orthorhombic Ta4ReWMnCr (Pmm2), 1 + 1 superlattice / r2SCAN (remark: doubtful: the cells may differ in a second way, such as a distortion that only some of them made, so their differences needn't come from the stated change) / mean Mn–neighbor distance (8 nearest neighbors) 2.686 Å / mean Cr–neighbor distance (8 nearest neighbors) 2.702 Å